Calculated properties

formula; symmetry; theory; volume [Å³/atom]
ordered Mg0.25Cd0.5Hg0.25O; #160; GGA-PBEsol; 15.3